According to RPBE//rev-vdW-DF2, the decomposition step of surface-bound cyclic C(CC)CHCHCHCHCH to cyclic C(CC)CCHCHCHCH plus adsorbed H on Mo(111) has an activation barrier from the adsorbed reactant of 0.74 eV. At the r²SCAN+rVV10//rev-vdW-DF2 level, the decomposition step of surface-bound cyclic CCHCHCHCHCH to cyclic CCCHCHCHCH plus adsorbed H on Ru(10-11) (remark: the same calculation in rev-vdW-DF2 missed its lab check) shows an activation barrier from the adsorbed reactant of 0.50 eV.